Simulation summary

DFT (PBEsol) run on AlGa in Cmcm finished: formation energy = 0.12 eV per atom
DFT (PBEsol) run on Ca3Cr2O7 in I4/mmm, No. 139 (remark: not the ground state) finished: lowest optical phonon at the zone centre (negative if imaginary) = 85.47 cm⁻¹
SevenNet-0 (machine-learned potential) run on Ni2AuIn4 in R-3m, No. 166 finished: shear modulus (Hill average) = 20.33 GPa, Young's modulus (Hill average) = 56.30 GPa, elastic constant C11 = 101.5 GPa, elastic constant C12 = 66.71 GPa, elastic constant C13 = 70.16 GPa, elastic constant C33 = 117.7 GPa
SCAN0 run on AgAlGeS4 in I-4, -2% uniaxial strain along [001] finished: onset of strong absorption (10 per μm) = 4.453 eV, reflectance at 589 nm = 16.60 %, refractive index at 589 nm = 2.375, extinction coefficient at 589 nm = 0.000, refractive index at 193 nm = 3.043, extinction coefficient at 193 nm = 1.278
PET-OMat-S (machine-learned potential) run on CrRu3 in Pm-3m, +2.4% uniaxial strain along [001], other dimensions held finished: energy relative to the unstrained cell = 8.331 meV/atom, uniaxial stress, positive in tension = 8.205 GPa
HISS run on TaV2Rh3Ni6 in C2/m, No. 12, (100)-plane biaxial strain: +4.5%, cell clamped out of plane finished: theoretical band gap = 0.00 eV
EAM (force field) run on Fe5Pt6Pd in Cmmm finished: bulk modulus = 230 GPa
PBEsol+DMFT run on MnPt7 in I4/mmm, No. 139, [110] axis strained uniaxially by +1% finished: largest lasting moment of a d shell in the paramagnet = 3.934 μB, largest instantaneous moment of a d shell = 4.042 μB
DFT (PBEsol) run on RbLiWO4 in P31c, No. 159 finished: theoretical band gap = 4.69 eV
r²SCAN+D3(BJ) run on C8H6N2O2Te4 in P-1, No. 2, -1% isotropic strain within the (010) plane finished: longest distance from H to its first shell of neighbours = 1.091 Å
hybrid DFT (HSE06) run on LuGaO3 in Pm-3m, No. 221 finished: theoretical smallest direct gap = 5.425 eV, hole mass (harmonic mean over directions) = 0.772 m_e
HSE06+BSE run on orthorhombic tridymite (SiO2) in C2221, No. 20, +2.4% isotropic strain within the (010) plane finished: binding energy of the lowest direct exciton = 1.407 eV, refractive index at 589 nm with excitons = 1.520; vs experiment: unstrained SiO2 (amorphous): refractive index = 1.46 (glass); unstrained SiO2 (α-quartz, P3121): exciton binding energy = 0.6 eV (single crystal, approximate, absorption edge minus first exciton peak)
hybrid DFT (HSE06) run on CsPbGeO3F in P-6m2, No. 187 finished: theoretical band gap = 4.32 eV
PET-MAD-S 1.6 (machine-learned potential) run on Y4Ag3Zn in P4/mmm finished: volume = 23.6 Å³ per atom
PET-OMat-S (machine-learned potential) run on Y2GaAl4Si in Amm2, No. 38, +1.5% isotropic strain within the (001) plane finished: energy relative to the unstrained cell = 2.827 meV/atom, mean in-plane stress, positive in tension = 1.665 GPa
DFT (PBEsol) run on LiAlC in P63/mmc finished: density = 2.182 g/cm³, mean distance to the nearest neighbour = 2.179 Å, lattice constant a = 3.381 Å, lattice constant c = 7.060 Å, mean distance from the Al site to its 3 nearest neighbours = 1.952 Å
HSE06+D3 run on TeAsI in P3m1, No. 156 finished: lattice constant a = 4.021 Å, lattice constant c = 6.721 Å, density = 5.814 g/cm³, mean distance to the nearest neighbour = 2.857 Å, shortest distance from Te to another atom = 2.776 Å
DFT (PBEsol) run on Li2SnO3 in Cmc21, No. 36 finished: volume = 11.9 Å³ per atom
r²SCAN+SOC run on VPt4Si5 in P3m1, No. 156 finished: volume = 16.1 Å³ per atom
DFT (PBEsol) run on Cr2Co in Fd-3m, No. 227 finished: formation energy = 0.27 eV per atom
DFT (r2SCAN) run on Ta3In2S6 in R32 finished: density of states within about 0.4 eV of the Fermi level = 0.254 states/eV per atom
LAK run on AuSbS2 in Pnma, No. 62 (remark: doubtful: it includes the strain energy of another functional's geometry) finished: formation energy = -0.10 eV per atom
hybrid DFT (HSE06) run on Li2SrNb2O7 in I4/mmm, +1% biaxial strain in the (001) plane finished: theoretical band gap = 2.99 eV
hybrid DFT (HSE06) run on Ni3Li in Pmm2, No. 25 finished: magnetic moment = 0.48 μB per atom